crystal; space group; system; method; effective mass of electrons [m_0]; lab value
In4GeSiS4; #156; -; DFT-r2SCAN; 0.25; -
CuMn2Li4As3; #194; -; DFT-r2SCAN; 2.90; -
ZnSr2P2; #59; -; DFT-r2SCAN; 0.32; -
SrAl2P2; P63/mmc; -; r²SCAN+rVV10; 0.38; -
CrSiSe3; #148; -; r²SCAN+rVV10; 1.09; -
Li5SbO5; #12; -; DFT-r2SCAN; 0.56; -
hexagonal Li2O2; P63/mmc; -; DFT-r2SCAN; 0.94; -
TiCd2O4; #55; -; DFT-r2SCAN; 0.35; -
calcium diiodide (CaI2); #164; -; r²SCAN+rVV10; 0.76; -
Ca3(BO3)2; R-3c; -; r²SCAN+rVV10; 0.55; -
PbSnI4; Pmm2; -; DFT-r2SCAN; 0.26; -
RaPoO3; #161; -; DFT-r2SCAN; 0.60; -
Ta3AgCa2O10; #119; -; DFT-r2SCAN; 0.45; -
plumbous bromide (PbBr2); #225; -; DFT-r2SCAN; 0.41; -
PbSr3S4; #139; carriers: both; HSE06 with spin-orbit coupling where it matters; 0.22; -
ScBiBa2O6; #225; -; DFT-r2SCAN; 0.56; -
niobium dioxide bromide (NbO2Br); #62; -; r²SCAN+rVV10; 0.74; -
I-copper tungsten selenide; -; -; r²SCAN+D4; 1.83; -
wurtzite InAs; P63mc; -; r²SCAN+rVV10; 0.02; InAs (F-43m): electron mass = 0.023 m_e (bulk)
chalcopyrite-type zinc silicon diphosphide; -; -; r²SCAN+rVV10; 0.36; electron mass = 0.4 m_e (single crystal)
ZnMgSi2O6 orthopyroxene; -; -; DFT-r2SCAN; 0.47; -
SnLu2Se4; #227; -; r²SCAN+rVV10; 0.68; -
TlCs2SbI6; #12; -; r²SCAN+rVV10; 0.27; -
cubic barium metatitanate; #221; -; DFT-r2SCAN; 0.73; BaTiO3 (phase not stated): electron mass = 10 m_e (smallest effective mass, slightly oxygen-deficient)